DFT results

compound	system	method	remark	result
Ta(NH2)Br3* → Ta(HBr)(NH)Br2* on the N-terminated ε-TaN(10-11) surface	-	rev-vdW-DF2	this method puts whole depositions too far uphill	reaction energy (each species adsorbed separately) 1.26 eV
Cu(100), with half a layer of Cl in fourfold hollows (c(2×2))	reaction SiMe3(NMe2) → C5H14NSi* + H* (by C-H scission, on the surface's metal atoms; SiMe3(NMe2) = (dimethylamino)trimethylsilane), supercell area of 1.01 nm²	r²SCAN+rVV10	not checked against measurements	reaction energy (from the separated reactants to the adsorbed products) 0.21 eV
gas-phase dissociative ionization e⁻ + ZrMeCl2 → ZrMeCl + Cl⁺ + 2 e⁻	-	ωB97M-V//ωB97X-D3(BJ)	not checked against measurements; a ground state's spin is unsure	thermochemical threshold energy at 0 K 18.39 eV
the reaction Ni(PF3)3* → Ni(PF3)2* + PF3* on Si-terminated NiSi2(111)	-	r²SCAN+rVV10//rev-vdW-DF2	the same calculation in rev-vdW-DF2 missed its lab check; the saddle has no imaginary mode on a rigid slab; the top lies below the separated reactants or products	activation barrier from the adsorbed reactant 0.14 eV